DFT results

Crystal	Symmetry	Case	Theory	Remark	Result
O₂ on Si-H-terminated α-cristobalite SiO₂(101) (4.9 Si-H per nm²)	-	adsorbed without dissociation, 0.61/nm²	HSE06-D3//r2SCAN+rVV10	not checked against measurements; at best metastable, as a reacted form is lower in r2SCAN+rVV10	ΔE_ads (negative means binding) -0.10 eV
surface reaction CHC(O)CHCC_ads → CCCHC(C)O_ads + H_ads on single-crystal Rh(100)	-	-	harmonic transition-state theory on RPBE//rev-vdW-DF2	-	decadic logarithm of the forward rate coefficient in s⁻¹ at 200 °C 9.7; decadic logarithm of the forward rate coefficient in s⁻¹ at 300 °C 10.5; decadic logarithm of the forward rate coefficient in s⁻¹ at 400 °C 11.1; common logarithm of the rate constant of the back reaction in s⁻¹ per site, at 300 °C and unit coverages 6.9
pristine (0001) facet of Co	-	ordered monolayer of the carboxylic acid C13H23F3O2 (R-COOH → RCOO* + ½ H2, R = 12,12,12-trifluorododecyl), molecules packed at 4.76 per nm², 1 to a cell	rev-vdW-DF2	this kind of calculation missed its lab check; such changes were mostly too negative	work function shift ΔΦ on coating -0.03 eV
breaking of the Ge-O bond in a cluster model of SiGe oxide, Ge(OH)₃-OSiH₃, on reaction with H₃PO₄ in the aqueous phase	-	1 M etchant, 6 more waters treated explicitly, associative channel	PBE0-D3(BJ)/SMD//B3LYP-D4	this method missed its lab check	ΔG of the product complex vs. separated reactants (25 °C) 24.0 kJ mol⁻¹
GaAlAs2 (P-4m2) with Zn on 6.25% of the Al sites (6.8×10²⁰ cm⁻³)	-	ordered alloy, periodic array of neutral dopants, at the undoped r2SCAN lattice, no spin-orbit coupling	HSE06 on r2SCAN geometries	not checked against measurements	doped-to-undoped band velocity ratio at the Fermi surface, corrected for supercell band folding 1; Fermi-surface spectral weight of the unfolded band 93 %; fraction of the band's weight on zinc at the Fermi surface 2.3 %; percentage contribution of the replaced atom to the undoped band at the Fermi level 0.5 %
H₃PO₄-mediated In–O bond scission in [In(OH)₃–OSi(OH)₃]⁻ (In silicate cluster model) in water	-	3 additional explicit waters, etchant concentration 1 mol/L, via initial coordination of the entering group to the metal	B3LYP-D4/C-PCM	this method missed its lab check; a structure keeps a stray imaginary mode; the metal has fewer neighbors than in many solids, so may react far more easily than its film; the metal may hold too few waters; ωB97M-V's barriers on metals are below measured ones; forms with a further bridge, which can be much lower, were left out	Gibbs free energy increase at 25 °C between the two points that define the ωB97M-V barrier 35.6 kJ mol⁻¹
otherwise clean (101̄0)-oriented GaN surface	-	reaction NH3(g) + CH3* → NH2* + CH4(g) (exchange with a surface group; the molecule's H atom bonds to the surface group's C atom, and the rest of the molecule stays on the surface) at a surface B atom next to N, with an H-terminated N neighbour, 1.32 nm² supercell	r2SCAN+rVV10	-	ΔE_ZPE of the intrinsic activation barrier (adsorbed state → TS) -0.18 eV; ZPE correction to the apparent activation barrier, measured from the separated reactants -0.06 eV; ΔE_ZPE of adsorption, prior to reaction 0.13 eV; ΔE_ZPE of the overall reaction, from separated reactants to separated products -0.04 eV
amorphous Ga-Zn oxide (Ga:Zn = 1:1)	-	Ga atom (bonded to 4 O; 3.84 Å from the defect) at an O vacancy holding two H (charge 0; as two H on metals; the missing O was bonded to 2 Ga and 1 Zn; nearest metals Ga at 1.8 Å, Ga at 2.1 Å, Zn at 2.1 Å, Ga at 3.5 Å and Zn at 3.7 Å)	LAK on r2SCAN geometries	such values missed their lab check; a learned potential made the glass	⁷¹Ga quadrupole coupling constant (C_Q) -24.1 MHz
Ta diffusion along the (21-31) twin boundary in hcp Ru	-	-	GGA-PBEsol	the same calculation in r2SCAN missed its lab check; may depend on the cell's width	minimum activation energy over directions, referenced to bulk diffusion -1.85 eV; lowest grain-boundary diffusion activation energy relative to bulk, including the segregation energy -2.49 eV
reaction Ti(CH3)2Cp2* → Ti(CH2)(CH3)Cp2* + H* on Si/Ti-terminated C54-TiSi2(131) (axes a < b < c)	-	-	harmonic transition-state theory on optB88-vdW//rev-vdW-DF2	the same calculation in rev-vdW-DF2 missed its lab check on barriers; the barrier may be too low, as DFT didn't follow the whole path	decadic logarithm of the forward rate coefficient in s⁻¹ at 200 °C 5.2; decadic logarithm of the forward rate coefficient in s⁻¹ at 300 °C 6.4; decadic logarithm of the forward rate coefficient in s⁻¹ at 400 °C 7.3; log10 of the reactive sticking coefficient at 300 °C 0.0
hexagonal TiB₂	P6/mmm	Sc diffusing by the vacancy mechanism, substitutional on the Ti site, paired with V_Ti	PBEsol on r2SCAN geometries	not checked against measurements; may not be converged with the cell's size	E_b(solute–vacancy), with E_b > 0 for attraction -0.13 eV
CH₃CH(CH₃)NH* → CH₃CH(CH₃)N* + H* on Al/Cu-terminated θ-CuAl₂(101)	-	-	rev-vdW-DF2	not checked against measurements	reaction energy E_rxn, non-interacting separate adsorbates -0.01 eV
EtNH2 adsorbed on bare monoclinic HfO2(-111)	-	adsorbed without dissociation, 0.76/nm²	rev-vdW-DF2//r2SCAN+rVV10	-	ΔE_ads (negative means binding) -1.51 eV
In_4/CH₃–Si(111) (one CH₃ on each top-layer Si atom)	-	unreacted with the surface	HSE06+D3(BJ)//r2SCAN+rVV10	the same calculation in r2SCAN+rVV10 missed its lab check	relative energy of the upright or heaped isomer with respect to the flat-lying isomer 0.33 eV
Al₃O₃N in the amorphous state	-	one Kr atom, at the bottleneck of one simulation cell, centered 1.16 Å from the nearest atom of the unperturbed glass, shortest guest–host contact Kr···Al 2.45 Å	r2SCAN+rVV10	a learned potential made the glass; bonds of the glass change; the gas only turns or shifts at the saddle; a lower path may be missing	distance covered in the barrier-crossing hop 0.6 angstrom; largest shift in position of a glass atom from before to after the hop 1.3 angstrom; migration energy E_m for that individual jump from its shallower side, computed with coarser settings 0.00 eV; single-hop migration barrier from the deeper site (coarser settings) 1.20 eV
β-Ga₂O₃, clean (010) surface	-	ordered monolayer of the sulfonic acid C12H26O3S (R-SO3H → RSO3* + H*, R = dodecyl, H* on a surface anion), molecules packed at 2.91 per nm², 2 to a cell	r2SCAN+rVV10 on rev-vdW-DF2 geometries	this kind of calculation missed its lab check; such changes were mostly too negative	vacuum level shift ΔE_vac on coating, excluding band bending -0.44 eV
the reaction MoCp2Cl2* → MoCp2Cl* + Cl* on Mo(110) precovered with 11.4 O per nm²	-	1.75 nm² cell	RPBE//rev-vdW-DF2	the layer has a lower arrangement that the search missed; the barrier may be far too high, as the path may not begin at the reactant's lowest pose; the layer rearranges into a higher form than its reference, and a lower one may exist; any barrier to entering the layer is left out; no saddle was found on the path	barrier along the proposed path, relative to the gas-phase reactant -0.36 eV
4H-SiC	P6₃mc	Fe atom occupying a C lattice site, 4H polytype, C_k site, charge +1, 1 unpaired e⁻, off-site Fe (in effect an interstitial adjacent to a vacancy)	HSE	from a small supercell, whose images affect the defect strongly	on-site force constant of Fe along the softest direction 9.4 eV/Å²; on-site IFC of Fe (intermediate axis) 20.1 eV/Å²; on-site force constant of Fe along the stiffest direction 28.9 eV/Å²
Nb₂O₅ in the amorphous state	-	reaction Nb-O + H2S → Nb-SH + H-O of one molecule with one Nb-O bond, before reaction, molecule adjacent to a single bond of length 2.01 Å selected for low TS energy, target Nb bound to 5 O, departing O bound to 2 Nb with a bond angle of 151°	r2SCAN+rVV10	a learned potential made the glass; other bonds change too	interatomic distance from the attacked Nb center to the leaving-group O 2.03 angstrom; r(Nb_attacked–S_molecule) 3.11 angstrom; distance between the attacking molecule's sulfur and the transferring hydrogen 1.34 angstrom; O···H distance (leaving atom to transferred atom) 2.58 angstrom
solid Fe3(CO)9Te2	-	molecular crystal, space group P-1, 2 formula units per primitive cell	rev-vdW-DF2	this method missed its lab check on differences between like compounds; this functional's sublimation energies depend on the pseudopotentials	static sublimation energy without vibrational contributions 115.8 kJ mol⁻¹; ΔH_sub(298 K) 111.6 kJ mol⁻¹; negative of the intermolecular lattice energy 119.2 kJ mol⁻¹; molecular relaxation energy (gas-phase minimum minus isolated molecule at its crystal geometry) -3.4 kJ mol⁻¹
cubic C	Fd3̄m	substitutional Ga dopant, charge 0, spin 1/2, about C3v symmetry, nucleus: Ga with 4 C at 1.78 to 1.86 Å, part of the defect, 1.86 Å from the atom with the most spin	HSE	-	⁶⁹Ga nuclear quadrupole coupling eQV_zz/h 88.0 MHz; EFG asymmetry parameter η 0.00; spin density integrated over the atom's Voronoi cell 0.078 electrons; s-orbital spin population in the atom's PAW sphere -0.006 electrons; PAW-sphere p spin population of the atom 0.109 electrons; d-orbital spin population in the atom's PAW sphere 0.034 electrons
indium zinc oxide (amorphous, 1 In per 2 Zn)	-	O atom (bonded to 1 In and 3 Zn; 3.86 Å from the defect) at interstitial H (charge +1; as a hydroxyl; nearest metals Zn at 2.4 Å, Zn at 2.4 Å, Zn at 2.5 Å, Zn at 2.6 Å and In at 2.6 Å)	r²SCAN	not checked against measurements; a learned potential made the glass; without the cell's charged background, about 0.2 eV higher per unit of positive charge; with the core hole its sign may differ	O 1s binding energy shift without final-state effects, relative to the O average in the defect-free film 0.09 eV; initial-state contribution to the O 1s binding energy shift, referenced to the same atom with no defect present 0.07 eV
2nd intermediate of water, aided by NH₃, cleaving the Si–Ge bond of SiH(GeH₃)(OH)–GeH₃ (cluster model, SiGe) in aqueous solution	-	3 further explicit waters, etchant at 1 mol/L, associative path; at this point: with the bond broken and a new group on the center	ωB97M-V/SMD//B3LYP-D4	-	IAO partial charge of the central Si 1.23 e; leaving-germanium IAO charge -0.37 e
heavily doped InGaZnO₄ (R3m) in which 1.4×10²¹ manganese atoms per cm³ replace 11.1% of the indium atoms	-	Ga and Zn on separate crystal planes, periodically arranged neutral dopants, cell fixed to the undoped r2SCAN one, spin-orbit interaction omitted	HSE06 on r2SCAN geometries	not checked against measurements	theoretical band gap of the pristine host 2.995 eV